Simulation summary

- Mg2Zn3S4Se (Imm2): PET-OMAD-S (machine-learned potential) formation energy -1.0 eV per atom
- TiSiO4 (I41/a), +3% uniaxial strain along [110]: QSGW calculated smallest direct gap 5.109 eV
- FrNa2LiCu2P2 (C2/m, no. 12), under 4 GPa pressure: DFT-r2SCAN calculated band gap 0.6 eV
- KHg2F5 (Immm): DFT-r2SCAN (remark: doubtful) hole mass (harmonic mean over directions) 4.604 m_e
- HoFe3Au2 (P6/mmm, no. 191), same cell size and shape as HoFe3Cu2: DFT-PBEsol mean distance to the nearest neighbour 2.494 Å, mean distance from the Au site to its 12 nearest neighbours 2.629 Å
- Zr2NiSi (Pmmn, no. 59): PBEsol+DMFT largest lasting moment of a d shell in the paramagnet 0.068 μB, largest instantaneous moment of a d shell 1.059 μB, mass enhancement of the quasiparticles 1.063
- BaTa4C6 (P4/mmm, no. 123), +1% axial strain in the [110] direction: SG4 volume 15 Å³ per atom
- C2H2N6O4 (P2_1/c, no. 14), under 6 GPa pressure: PBEsol+D3(BJ) (remark: doubtful) electron effective mass 4.83 electron masses
- CaAgAs (P6_3mc, no. 186): DFT-r2SCAN (remark: doubtful: it includes the strain energy of another functional's geometry) formation energy -0.9 eV per atom
- Co2Ag2Ru3 (Cm): DFT-PBEsol mean distance from the Ru site to its 12 nearest neighbours 2.684 Å
- alpha-yttrium dicarbide, strained +3.6% in shear between [100] and [001]: DFT-HSE06 calculated band gap 0.0 eV; vs experiment: unstrained YC2 (CaC2 type (C11a), body-centred tetragonal, I4/mmm): band gap = 0 eV (a metal, no gap)
- MnCo7 (Fm-3m, no. 225): MEAM (force field) longitudinal speed of sound in a polycrystal 5.862 km/s, transverse speed of sound in a polycrystal 3.032 km/s, elastic Debye temperature 452.8 K
- CoPd2Ni9 (P4/mmm, no. 123): DFT-r2SCAN magnetic moment 0.8 μB per atom
- Y2SnGeO7 (Cm): r2SCANh calculated band gap 5.0 eV
- BaSr2MgBi2O (I4mm, no. 107): DFT-HSE06 volume 32 Å³ per atom
- FeCoNi4Zn2C2 (I4/mmm): DFT-r2SCAN volume 10 Å³ per atom
- CaZn (Cmcm): DFT-r2SCAN volume 26 Å³ per atom
- YSc4Ir5 (P4/mmm, no. 123): LAK (remark: doubtful: it includes the strain energy of another functional's geometry) formation energy -1.1 eV per atom
- Zn2Sn2SiO8 (C2/m, no. 12): DFT (LDA) (remark: doubtful: it includes the strain energy of another functional's geometry) formation energy -2.0 eV per atom
- CdPb4S3Se2 (I4/mmm, no. 139): rev-vdW-DF2 (remark: doubtful: it includes the strain energy of another functional's geometry) formation energy -0.6 eV per atom
- Nb2MnFeIr2Al2 (P-4m2), +1.5% biaxial strain in the (001) plane, other dimensions held: MS1 magnetic moment 0.1 μB per atom
- Hf3TiBi2As2 (P-3m1, no. 164), P-3m1 ordering, 0% unlike pairs: WC (remark: doubtful: it includes the strain energy of another functional's geometry) formation energy -0.6 eV per atom
- Pb2AgCuS2F2 (P-4m2): DFT-r2SCAN electron effective mass 0.77 electron masses
- NbW3S4Se4 (Imm2, no. 44), +3% strain along [001], no Poisson relaxation: HSEsol density of states within about 0.4 eV of the Fermi level 0.237 states/eV per atom